compound; symmetry; case; functional; largest on-site spin moment [μ_B]
vanadium(IV) telluride; -; 2D sheet, bilayer, parallel stacking, Te above a hollow site; GGA-PBE; 0.936
LaGdGe2Sn2; I-4m2, tetragonal; (1,1) superlattice; LDA+U; 6.966
Cr2Se2Te; -; 2D sheet, two monolayers stacked with a 180° twist, tellurium above selenium; LDA+U; 3.257